formula  symmetry  system  functional  remark  charge-state transition level (+1/0) referenced to the VBM [eV]  pressure dependence of the (+1/0) level above EV, d(ET − EV)/dP [meV/GPa]  pressure coefficient of EC − ε(+1/0) [meV/GPa]
InGaZnO4 (indium gallium zinc oxide)  P2/m  Sn-N pair (SnGa–NO), ordered cation arrangement, most stable geometry at each charge q  DD-r²SCAN  its two charges lie on unlike sites or axes; not checked against measurements  1.99  -15  38